First-principles data

Within DFT-PBEsol, BaAl2B2O7 (space group R32) (+3% biaxial strain in the (0001) plane) is found to have a conduction-band effective mass of 0.53 m₀.